LaYHf2O7 [Imma], +1% biaxial strain in the (100) plane
functional: PBE0@PBE
theoretical minimum direct energy gap: 6.208 eV